First-principles data

r²SCAN+rVV10 predicts that a free-standing (011) film of 8 cation layers cut from polar orthorhombic (Pca21) Hf0.5Zr0.5O2 (polar axis c, Hf and Zr in alternate planes, 1×2 cell, with 3 × (OH⁻ added on the positive face and H⁺ added on the negative face) per 75 Å² cell) (remark: not checked against measurements; it may have no barrier to the lower form; only metastable) has an interlayer spacing between cation layers 7 and 8 (numbered from the positively polarized surface) of 1.675 Å.